1. amorphous InGaZnO4, O atom (bonded to 2 Ga and 2 Zn; 3.36 Å from the defect) at an O vacancy (charge +2; the missing O was bonded to 2 Ga and 1 Zn; nearest metals Ga at 2.3 Å, Zn at 2.4 Å, Ga at 2.4 Å, Ga at 3.1 Å and In at 3.5 Å): HSE06 on r2SCAN geometries (remark: such values missed their lab check; a learned potential made the glass) NQCC C_Q for ¹⁷O 3.42 MHz